formula, space group, system, method, remark, result
monoclinic ZrO2, -, "silicon at the zirconium position neighboring germanium at the zirconium position, charge +1, spin 1/2, about C1 symmetry, nucleus: Zr with 7 O at 2.04 to 2.27 Å, 2.25 Å from the atom with the most spin", DD-PBE0 on HSE06 geometries, the isotropic part lacks core polarization, axial ⁹¹Zr hyperfine coupling b (A∥ = a + 2b) 0.27 MHz
a shorted capacitor of polar (Pca21) ZrO2 (001) between B-ended TiB2(0001) electrodes, -, "8 cation planes thick, AlB2-type TiB2 strained to fit the film, abrupt single-domain model, polarization counted from cubic fluorite, planes counted from the interface that the polarization points away from", r2SCAN+rVV10, not checked against measurements, out-of-plane polar cation-anion offset in cation plane 2 0.32 Å; out-of-plane polar cation-anion offset in cation plane 3 0.33 Å; out-of-plane polar cation-anion offset in cation plane 4 0.33 Å; out-of-plane polar cation-anion offset in cation plane 5 0.34 Å; out-of-plane polar cation-anion offset in cation plane 6 0.34 Å; out-of-plane polar cation-anion offset in cation plane 7 0.34 Å
wet-chemical scission of the organosilicate low-k model compound Si(CH3)2(OH)–OSiH3 at its Si–O bond by HF2⁻ plus NH4⁺ in aqueous medium, -, "extra explicit H2O: 3, etchant: 1 mol/L, preassociated, mechanism: associative", PBE0-D3(BJ)/SMD//B3LYP-D4, this method missed its lab check; the change with temperature is unreliable, "log10 of the Eyring rate per bond in s⁻¹ (80 °C, 1 mol/L of preassociated etchant) 0.1"
a-In–Ga–Zn–O with cation ratio In:Ga:Zn = 5:1:3, -, "In atom (bonded to 5 O at 2.08 to 2.21 Å), undefected host, quenched structure no. 5", DFT-r2SCAN, "such values missed their lab check, which had only other elements; a learned potential made the glass", quadrupole coupling C_Q of ¹¹⁵In 258 MHz; field-gradient asymmetry η 0.60
Cl/O/W(110) (3.5 Cl nm⁻² adsorbed after ½ ML O in threefold hollows with 2×1 order), -, "reaction 1/2 Cl2(g) → Cl(surface), 1.13 nm^2 surface supercell", r2SCAN+rVV10, this method missed its lab check, mean reaction energy (from zero up to this coverage) -2.65 eV
ZrHfO4, "Pc, monoclinic", "scandium at the hafnium position neighboring gallium at the hafnium position, polar orthorhombic phase, Hf and Zr in alternate (001) planes, charge -1, spin 1/2, about C1 symmetry, nucleus: Zr with 7 O at 2.02 to 2.34 Å, 2.34 Å from the atom with the most spin", DD-PBE0 on HSE06 geometries, this charge is never the stable one, quadrupole coupling eQVzz/h of ⁹¹Zr -44.8 MHz; net spin on the atom (in its Voronoi cell) -0.007 electrons
amorphous In-Ga oxide (In:Ga = 3:1), -, "In atom (bonded to 5 O and 1 H; to 5 O without the defect; 2.32 Å from the defect) at an O vacancy holding one H (charge -1; as H on metal; the missing O was bonded to 4 In; nearest metals In at 1.7 Å, In at 2.3 Å, In at 2.4 Å, In at 2.7 Å and In at 3.2 Å)", HSE06 on r2SCAN geometries, "such values missed their lab check, which had only other elements; a learned potential made the glass; it may ionize in a larger cell; metals trap two of the electrons, and in HSE06 such forms are almost never as stable as charge +1; the sign means little, as η is near 1", quadrupole coupling C_Q of ¹¹⁵In -175 MHz
amorphous In-Ga-Zn oxide (In:Ga:Zn = 2:1:2), -, "O atom (bonded to 1 In and 2 Zn; 3.78 Å from the defect) at an O vacancy with one H 3.5 Å away (charge -1; as H on metal; the missing O was bonded to 2 In and 1 Zn; the metals nearest to the vacant site are In at 1.6 Å, Zn at 1.7 Å, Zn at 1.8 Å, In at 3.6 Å and Zn at 4.0 Å)", DFT-r2SCAN, "not checked against measurements; a learned potential made the glass; metals trap two of the electrons, and in HSE06 such forms are almost never as stable as charge +1; without the cell's charged background, about 0.2 eV higher per unit of positive charge; with the core hole its sign may differ", initial-state O 1s binding-energy shift (relative to its element's mean in the defect-free film) -0.43 eV; initial-state O 1s binding-energy shift (relative to the same atom without the defect) 0.07 eV
"indium gallium oxide (amorphous, 1 In per 5 Ga)", -, "O atom (neighbours Ga at 1.85 Å (which has 4 O), Ga at 1.88 Å (4 O), Ga at 1.97 Å (4 O); 2.48 Å from the defect) at an O vacancy (charge +2; the missing O was bonded to 4 Ga; nearest metals Ga at 2.1 Å, Ga at 2.3 Å, Ga at 2.4 Å, Ga at 2.7 Å and Ga at 3.1 Å)", LAK with a full core hole on r2SCAN geometries, such values missed their lab check; a learned potential made the glass; includes a lasting rearrangement of the glass, shift of the onset of the O K-edge absorption (relative to the same atom without the defect) -0.10 eV; shift of the centroid of the O K-edge absorption (relative to the same atom without the defect) -0.30 eV
"gallium zinc oxide (amorphous, 1 Ga per 5 Zn)", -, "O atom (bonded to 4 Zn; 3.24 Å from the defect) at an O vacancy (charge +2; the missing O was bonded to 1 Ga and 3 Zn; nearest metals Zn at 2.2 Å, Zn at 2.4 Å, Zn at 2.8 Å, Ga at 2.9 Å and Ga at 3.1 Å)", DFT-r2SCAN, "not checked against measurements; a learned potential made the glass; includes a lasting rearrangement of the glass; without the cell's charged background, about 0.2 eV higher per unit of positive charge; with the core hole its sign may differ", initial-state O 1s binding-energy shift (relative to its element's mean in the defect-free film) -0.14 eV; initial-state O 1s binding-energy shift (relative to the same atom without the defect) -0.03 eV
ALD surface step H2* + F* → HF* + H* on Ru(0001) with 11.8 nm⁻² of preadsorbed F, -, cell cross-section 1.02 nm^2, RPBE//rev-vdW-DF2, -, activation barrier from the separately adsorbed reactants 1.07 eV
ZrO2 on SiO2 (both amorphous), -, O atom (bonded to 1 Si at 1.60 Å and 1 Zr at 2.00 Å with an angle of 102°; 2.3 Å from the defect's centre; 1.4 Å into the amorphous SiO2 from the interface) at interstitial H (charge -1; 2.5 Å into the amorphous SiO2 from the interface) in a stack, HSE06 ΔSCF, atoms' shifts narrowly missed their lab check; one small model of the interface; includes this model's interface dipole, core-level O 1s binding-energy shift (relative to the mean line inside the amorphous ZrO2 without the defect) -0.15 eV
4H-SiC, P63mc, "interstitial C next to interstitial O, net spin 1 μB at charge +1 and 0 μB at charge 0", HISS, this method missed its lab check, transition level above valence band (+1/0) 2.38 eV; transition level below conduction band (+1/0) 1.30 eV
AlRu, "Pm-3m, cubic", "substitutional Mn-Mn pair on Al sites, CsCl-type, supercell with 108 lattice sites", RPBE on rescaled r2SCAN geometries, not checked against measurements; the lone Mn would take another site where the host is poor in Ru, "binding energy (of the most stable configuration found, positive if they attract) 0.002 eV"
"gallium zinc oxide (amorphous, 2 Ga per 1 Zn)", -, "Zn atom (bonded to 4 O at 1.91 to 2.11 Å), undefected host, quenched structure no. 7", DFT-r2SCAN, such values missed their lab check; a learned potential made the glass, quadrupole coupling C_Q of ⁶⁷Zn 33.8 MHz; field-gradient asymmetry η 0.65
wurtzite GaN, -, "nitrogen self-interstitial neighboring boron at the gallium position, charge +2, Cs symmetry, local vibrational mode: the 3rd highest of 11", DFT-r2SCAN, -, angle of the motion from the c axis (for the defect's B) 62 degrees
sapphire (Al2O3), -, "carbon at the aluminum position neighboring carbon at the aluminum position, charge +3, spin 1/2, about C1 symmetry, nucleus: Al with 6 O at 1.81 to 2.19 Å, 1.9 Å from the atom with the most spin", PBEsol on HSE06 geometries, the isotropic part lacks core polarization, isotropic ²⁷Al hyperfine coupling a -14.2 MHz; axial ²⁷Al hyperfine coupling b (A∥ = a + 2b) 0.80 MHz
reconstructed clean C54-TiSi2(001) after adsorption of 11.5 S per nm², -, 1.57 nm^2 surface supercell, RPBE//r2SCAN+rVV10, "a rebuilt layer, which a real surface needn't reach", work function 4.81 eV; change in work function from the unmodified surface 0.51 eV
SiO2/4H-SiC(11-20), -, C atom (bonded to 1 C at 1.56 Å and 3 Si at 1.92 to 1.95 Å; 1.7 Å from the defect's centre; 5.5 Å into the 4H-SiC from the interface) at a Si vacancy (charge +1; spin moment 1 μB; 6.8 Å into the 4H-SiC from the interface) in a stack, DFT-HSE06, one small model of the interface; atoms move off their sites, intrinsic-atomic-orbital (IAO) charge of C (ground state) -0.75 e
amorphous In-Ga-Zn oxide (In:Ga:Zn = 1:1:2), -, "Ga atom (bonded to 4 O; 3.01 Å from the defect) at an O vacancy holding two H (charge 0; as two H on metals; the missing O was bonded to 1 Ga and 2 Zn; nearest metals Ga at 1.9 Å, Zn at 1.9 Å, Zn at 2.1 Å, Zn at 3.1 Å and Ga at 3.3 Å)", LAK on r2SCAN geometries, such values missed their lab check; a learned potential made the glass, quadrupole coupling C_Q of ⁷¹Ga -16.3 MHz
hydroxyl-covered wurtzite-type ZnO(0001) bearing 5.6 bridge-bonded OH groups per square nanometer, -, "Ga atom (in C4H10Ga; bonded to 2 C, and to 2 O of the surface) of reacted GaEt3 (split into C4H10Ga (on O) and C2H5 (on Zn)), surface concentration Γ = 0.92 nm⁻²", PBEsol ΔSCF on r2SCAN+rVV10 geometries, "its lab check passed, but had no case like this; the slab has an unscreened polarization field; the slab's own field lowers the top's lines by roughly 0.2 eV against the substrate's; its calibration, in a metal, may not carry over; other products may be lower", "core-level Ga 2p3/2 binding energy (from the vacuum level of the adsorbate-free surface, calibrated to one measured line) 1119.75 eV"
reaction RhCl(CO)2* → Rh(CO)2* + Cl* on Si-terminated MnP-type RhSi(011) (axes b < a < c) precovered with 3.8 N(CH3)2 per nm², -, cell cross-section 1.58 nm^2, rev-vdW-DF2, the saddle has no imaginary mode on a rigid slab, Rh-Cl distance in the transition state (breaking bond) 2.81 Å; net Bader charge on the adsorbate in the transition state -1.13 e; zero-point correction to the forward barrier -0.01 eV
tetragonal SrTiO3, I4/mcm, "vacancy of Ti, net spin 0 μB at charge 0 and 1 μB at charge -1, in a metastable form at charge 0", DFT-HSE06, a lower electronic state was found; one charge is never the lowest (negative U); one charge would lose its carrier to a band; depends on the cell's size; may include a distortion of the host itself; such values missed their lab check, emission width at 0 K (electron capture at charge 0) 0.51 eV
reaction MoCp2* → Mo(Cp)* + (Cp)* on Si-terminated Mo5Si3(110), -, -, optB88-vdW//rev-vdW-DF2, "the same calculation in rev-vdW-DF2 missed its lab check; the barrier may be far too high, as the path may not begin at the reactant's lowest pose; the saddle is mainly another motion than the bond's breaking", activation barrier from the adsorbed reactant 1.07 eV
NH2 adsorbed on α-cristobalite SiO2(101) with 4.9 Cl per nm², -, "coverage 0.61 per nm², reacted: its N on 1 Si, Cl came loose from the slab, and in the surface 1 Si-Cl bond opened", ωB97M-V//r2SCAN+rVV10, not checked against measurements; other products may be lower, reactive adsorption energy from the gas (negative if exothermic) -0.69 eV
RuSi, "Pm-3m, cubic", "Rh dissolved, chemical potentials bounded by the elemental phases or spontaneous vacancy formation, competing compounds not considered", DFT-r2SCAN, not checked against measurements, "equilibrium activation energy of diffusion as an interstitial, from its most stable site (Ru-rich) 8.30 eV; equilibrium activation energy of diffusion as an interstitial, from its most stable site (Si-rich) 8.57 eV"
H-covered Si(001)-2×1, -, "band of the Si-H stretch of SiH2 bonded to two Si (4 modes per cell) at the reacting site before the step H* + H* → H2(g) (with one atom from each of two neighbouring top atoms that aren't dimerised (SiH-H and SiH-H); each site atom also has an outer H), 2.4 nm² cell", r2SCAN+rVV10, not checked against measurements, "infrared intensity (per cell, field normal to the surface) 26 km/mol"
P-doped 2H-WSe2 (P63/mmc) with 1% of Se sites substituted (3.2×10²⁰ cm⁻³), -, "neutral dopants periodically arranged in the layered bulk, cell fixed to the undoped r2SCAN+rVV10 one, spin-orbit interaction omitted", LAK on r2SCAN+rVV10 geometries, not checked against measurements, energy of the conduction valley at 0.25 of the way from K to H relative to the band edge (undoped host) 0.260 eV; change on doping in the energy of the conduction valley at 0.25 of the way from K to H relative to the band edge -0.005 eV; depth of the valence valley at K below the valence band edge (undoped host) 0.223 eV; change on doping in the depth of the valence valley at K below the valence band edge 0.029 eV
a-In–Ga–Zn–O with cation ratio In:Ga:Zn = 1:4:1, -, "In atom (bonded to 6 O; 2.52 Å from the defect) at interstitial H (charge +1; as a hydroxyl; nearest metals Ga at 2.3 Å, In at 2.5 Å, In at 2.5 Å, Ga at 2.6 Å and Ga at 2.8 Å)", DFT-r2SCAN, "not checked against measurements; a learned potential made the glass; without the cell's charged background, about 0.2 eV higher per unit of positive charge; with the core hole its sign may differ", initial-state In 1s binding-energy shift (relative to its element's mean in the defect-free film) 0.16 eV; initial-state In 1s binding-energy shift (relative to the same atom without the defect) 0.23 eV
"HI_ads → H_ads + I_ads on I-precovered Mo(321), with 6.3 × 10^14 I atoms/cm² already on the surface", -, cell cross-section 1.11 nm^2, RPBE//rev-vdW-DF2, -, reverse activation barrier from the separately adsorbed products 1.88 eV
diamond-cubic Ge, Fd-3m, "Ta on Ge's site, charge +1, Ta relaxed off the site, like an interstitial beside a vacancy, no free-carrier scattering, 1e20 defects/cm³", HSE06 (partly with r2SCAN force constants) + T-matrix and Boltzmann transport, "the same calculation in r2SCAN missed its lab check on dopants that give free carriers; from a small supercell, whose images affect the defect strongly", mean phonon-defect scattering rate from the mass change alone (0.5 THz) 0.025 ns⁻¹; mean phonon-defect scattering rate from the mass change alone (1 THz) 0.56 ns⁻¹; mean phonon-defect scattering rate from the mass change alone (1.5 THz) 6.8 ns⁻¹; mean phonon-defect scattering rate from the mass change alone (2 THz) 57 ns⁻¹; mean phonon-defect scattering rate from the mass change alone (3 THz) 21 ns⁻¹; mean phonon-defect scattering rate from the mass change alone (4 THz) 9.0 ns⁻¹
unsupported (111) nanosheet comprising 6 cationic layers of m-ZrO2 (P21/c), -, "bare slab, 2 Al_Zr + 1 V_O per 49 Å² cell, Al in the topmost cation layer", LDA on r2SCAN+rVV10 geometries, the same calculation in r2SCAN+rVV10 missed its lab check, segregation energy from the film's middle (negative if favorable) -0.779 eV per Al